Computed values

We ran DD-RSH-CAM on TaPtGa (F-43m) (+1% uniaxial strain along [110]) and found that its calculated VBM–CBM gap is 1.11 eV.
We ran HSE06 on B2 N1 P1 (Pmc2₁, No. 26) ((100) in-plane biaxial strain of -3.6%, no out-of-plane cell relaxation) and found that its calculated VBM–CBM gap is 1.58 eV.
When Cs2KCo3Se6 (C2/m) is calculated with PBEsol, the calculated VBM–CBM gap is 0.51 eV.
We ran HSE06 on Cd3 S1 Te3 Zn1 (Pmm2, No. 25) (under uniaxial strain of -1% in the [001] direction) and found that its calculated VBM–CBM gap is 1.29 eV.
When C4 Si3 Sn5 (P3m1, No. 156) is calculated with HSE06, the calculated VBM–CBM gap is 0.00 eV.
When Sn3S5Se (P31m) (+1.5% biaxial strain in the (0001) plane, other dimensions held) is calculated with r²SCAN+D3(BJ), the calculated VBM–CBM gap is 1.51 eV.
We ran HSEsol on C1 Nb2 O3 Zr2 (Cmmm, No. 65) and found that its calculated VBM–CBM gap is 0.00 eV.
When CuO (cupric oxide) (P4₂/mmc, No. 131) (using the AgO cell parameters) is calculated with rSCAN, the calculated VBM–CBM gap is 0.00 eV.
When Sc2 Se1 Te2 (R3̄m, No. 166) (under +0.75% shear between [11̄00] and [112̄0]) is calculated with HSE06, the calculated VBM–CBM gap is 0.78 eV.
We ran HSE06 on K2 Li1 Na1 S2 (P4̄m2, No. 115) and found that its calculated VBM–CBM gap is 3.98 eV.
We ran r2SCAN on BeInAlTeSe3 (P1) and found that its calculated VBM–CBM gap is 1.70 eV.
When C1 Ge3 O8 (P1, No. 1) (using the Si₃CO₈ cell parameters) is calculated with PBEsol, the calculated VBM–CBM gap is 3.83 eV.
When YAu2Mg2 (I4/mmm) is calculated with MS-B86bl, the calculated VBM–CBM gap is 0.00 eV.
When Al1 As1 S1 Si1 (P3m1, No. 156) is calculated with HSE06+D3(BJ), the calculated VBM–CBM gap is 1.42 eV.
We ran r2SCAN on O5 Sc2 Sr2 (C2/m, No. 12) and found that its calculated VBM–CBM gap is 4.13 eV.
When scheelite-type barium tungstate is calculated with evGW0@PBEsol, the calculated VBM–CBM gap is 7.44 eV.